Computed values

WC gives the point defect S(N) in Al6C3N2 (R-3m) (1 in 6) (remark: doubtful: the moment doesn't fit the electron count, so bands are partly filled on this k-mesh) a cell spin magnetic moment of 0.625 μ_B and a largest local spin magnetic moment μ_spin of 0.071 μ_B.